DFT results

## cuprite (red copper oxide), chlorine–vacancy complex ($\mathrm{Cl_{O}}$–$\mathrm{v_{O}}$), in the q = +1 charge state
r2SCAN results
remark: such values missed their lab check, which had only other elements
initial-state Cu 2p BE shift vs. pristine bulk (one atom, 0.5 Å from defect center): 0.54 eV
Cu 2p core-electron binding energy shift ΔCEBE referenced to defect-free bulk (initial-state model, mean of 3 atoms at a distance of 2.8 Å from the defect centre): 0.47 eV
Cu 2p core-electron binding energy shift ΔCEBE referenced to defect-free bulk (initial-state model, mean of 6 atoms at a distance of 3.0 Å from the defect centre): 0.58 eV
initial-state Cu 2p BE shift vs. pristine bulk (one atom, 3.2 Å from defect center): 0.78 eV
Cu 2p core-electron binding energy shift ΔCEBE referenced to defect-free bulk (initial-state model, mean of 2 atoms at a distance of 3.3 Å from the defect centre): 0.78 eV